Simulation summary

When the gas-phase reaction MoOCl3 + H2 → Mo(O)HCl2 + HCl is calculated with transition-state theory on r2SCAN-D4//PBE0-D3(BJ) (remark: not checked against measurements), the log10 of the rate per molecule in s⁻¹ at a co-reactant partial pressure of 100 Pa and 200 °C is -7.3, the log10 of the rate per molecule in s⁻¹ at a co-reactant partial pressure of 100 Pa and 300 °C is -5.3 and the log10 of the rate per molecule in s⁻¹ at a co-reactant partial pressure of 100 Pa and 400 °C is -3.9.
We ran DD-PBE0 + transition-state theory with r2SCAN prefactors on an O vacancy occupied by a single H atom in amorphous In-Ga-Zn-O (In:Ga:Zn = 5:1:6) (site-averaged value) (remark: a learned potential made the glass; not checked against measurements; in r2SCAN it would probably ionise first at some sites) and found that its log₁₀ Γ (Γ in s⁻¹), minimum-barrier hop from metal-bonded H to hydroxyl, charge +1, T = 100 °C is -1.2, its log₁₀ Γ (Γ in s⁻¹), minimum-barrier hop from metal-bonded H to hydroxyl, charge +1, T = 250 °C is 2.8 and its log₁₀ Γ (Γ in s⁻¹), minimum-barrier hop from metal-bonded H to hydroxyl, charge +1, T = 400 °C is 5.1.
When an O atom (in C6H18HfN3OZn; bonded to Hf and Zn; accepting an H bond from O) of the adsorbed product of the step Zn-O-H* + Hf(NMe2)4 → Zn-O-Hf(NMe2)3* + HNMe2 (earlier: ZnMe2 binds at O-H and loses Me as CH4, then H2O replaces the grafted group's Me with OH, releasing CH4) on SiO2(101) (α-cristobalite, single SiOH: 4.9 nm⁻²) (at a coverage of 0.61/nm²) is calculated with PBEsol ΔSCF on r2SCAN+rVV10 geometries (remark: not checked against measurements; the product may have lower forms), the O 1s BE shift from O with 2 bonded H neighbors in H2O vapor is -4.23 eV.
When O-covered Ru(0001) at a coverage of 5.3 O atoms/nm², starting from the clean surface (0.76 nm² supercell) is calculated with r2SCAN+rVV10 (remark: this method missed its lab check on level shifts), the work function is 5.51 eV and the work function change relative to the unmodified surface is 0.44 eV.
When a perovskite SrTiO3 supercell of 4 formula units with 1 Sr replaced by Bi and another 1 by Na (most favorable arrangement found, cell and ions relaxed, space group Pm, pseudo-cubic axes with a ≤ b ≤ c, monodomain fixed-strain response at 0 K) is calculated with DFT-PBEsol (remark: the same calculation in r2SCAN+rVV10 missed its lab check; the cell is polar, so this may be a frozen ferroelectric's response; omits the quantum motion that keeps real SrTiO3 non-polar), the effective k value along b over ±1 MV/cm is 95.3, the induced dipole moment per unit volume along b in a 1 MV/cm field is 8.35 μC cm⁻² and the W_st (1 MV/cm, E ∥ b) is 4.16 J/cm³.
When B/F co-substituted anatase TiO2 with 1 B on the Ti sublattice and 1 F on the O sublattice per 8 f.u. (space group P1, fully optimized lattice, most stable atomic arrangement found) is calculated with DD-PBE0 on r2SCAN+rVV10 geometries (remark: not checked against measurements), the calculated energy gap is 3.81 eV.
When gaseous BMe2(SMe)⁺ (doublet, cation of: (methanethiolato)dimethylborane) is calculated with ωB97X-D3(BJ), the ZPVE is 3.129 eV.
We ran DFT-r2SCAN on an In atom (neighbours O at 2.10, 2.11, 2.24 and 2.42 Å; nearest metal Zn at 2.99 Å; 2.18 Å from the defect) with the most spin in its sphere at an O vacancy (charge +1; the missing O was bonded to 2 In, 1 Ga and 1 Zn; nearest metals Zn at 2.2 Å, In at 2.2 Å, In at 2.4 Å, Ga at 2.8 Å and Zn at 3.2 Å) in amorphous InGaZnO4 (remark: a learned potential made the glass; it may ionize in a larger cell; this form is never the stable one in HSE06) and found that its integrated s spin density within the atom's PAW sphere is 0.103 electrons, its p contribution to the atom's net spin in its projector augmented-wave (PAW) sphere is 0.053 electrons and its d spin density integrated over the atom's PAW sphere is 0.007 electrons.
When SiH(CH3)2 adsorbed on W(110) is calculated with optB88-vdW//rev-vdW-DF2 (remark: the same calculation in rev-vdW-DF2 missed its lab check), the formation energy relative to CH4(g), SiH4(g) and H2(g) is -1.22 eV.
We ran CCSD(T) with measured sublimation enthalpies and rev-vdW-DF2's formation energy of the solid on the net deposition reaction NbI5 (g) + 13⁄4 Si3H8 (g) -> NbSi2 (s) + 5⁄2 SiH2I2 (g) + 21⁄4 SiH4 (g) and found that its enthalpy change of the reaction at 298 K is -3.79 eV.
When RuLaGe3 in I4mm (r2SCAN-relaxed structure) is calculated with LAK, the ballistic-limit conductance per cross-sectional area, current crossing the (001) plane is 0.506 ×10¹⁵ S/m², the ballistic-limit conductance per cross-sectional area, current crossing the (100) plane is 0.346 ×10¹⁵ S/m², the ballistic-limit conductance per cross-sectional area, current crossing the (110) plane is 0.335 ×10¹⁵ S/m², the ballistic-limit conductance per cross-sectional area, current crossing the (101) plane is 0.386 ×10¹⁵ S/m² and the ballistic-limit conductance per cross-sectional area, current crossing the (111) plane is 0.361 ×10¹⁵ S/m².
We ran scalar-relativistic CCSD(T) on a single gas-phase pair of neutral Ca and Ag atoms (lowest-energy electronic solution found, head-on encounter, energy as E_CM) (remark: not checked against measurements) and found that its distance of closest approach at 1000 eV is 0.592 angstrom and its distance of closest approach at 3000 eV is 0.4034 angstrom.
We ran r2SCAN+rVV10 on isolated Nb atom on substrate-free 1H-MoSe2 single layer with two side-by-side through-thickness Se divacancies (remark: not checked against measurements; a trap on the path costs more to leave; leaving the opening costs more) and found that its activation energy for penetration of the sheet from the site where it lands is 0.56 eV.
We ran PBEsol ΔSCF on r2SCAN+rVV10 geometries on an O atom (in C6H15O3Si; bonded to C and Si, and to Mo of the surface) of reacted Si(OEt)4 (split into C6H15O3Si (on Mo and O) and C2H5O (on Mo)) on Mo(110) with one threefold-site O atom per two top-layer Mo atoms (2×1 periodicity) (at a coverage of 0.89/nm²) (remark: not checked against measurements; other products may be lower) and found that its core-level O 1s binding-energy shift (relative to O bonded to C and Si in gaseous Si(OEt)4, after adding the adsorbate-free surface's work function) is 0.28 eV.
When interstitial O in 4H-SiC in P63mc (4H polytype, charge -2) is calculated with DFT-r2SCAN, the distance from O to each of its 4th through 6th closest C neighbors is 2.32 angstrom and the O–C stretching force constant for the 4th to 6th nearest C atoms is 8.4 eV/Å².
When a C atom (in C6H18HfN3; bonded to 3 H and N; one of 6 alike) of the adsorbed product of the step Hf(NMe2)4 → Hf(NMe2)3* + NMe2* on bare InP(110) surface (at a coverage of 0.68/nm²) is calculated with HSE06 ΔSCF on r2SCAN+rVV10 geometries (remark: not checked against measurements; the product may have lower forms), the C 1s core-electron binding energy shift (ΔCEBE) relative to C coordinated by 3 H and one N in the free TDMAH molecule is -0.09 eV.